Calculated properties

We ran r2SCAN+rVV10 on the (101) facet of LaZnPO (P4/nmm) and found that its specific surface energy is 1.08 J/m^2.
We ran r2SCAN on the (1-10) facet of Li4Cu2SbAsS8 (P1) and found that its specific surface energy is 0.25 J/m^2.
We ran r2SCAN on the (10-1) surface of GeSiB5 (Cm) (remark: may be polar) and found that its specific surface energy is 2.17 J/m^2.
We ran r2SCAN+rVV10 on the (114) surface of MgPt3 (I4/mmm) and found that its specific surface energy is 1.89 J/m^2.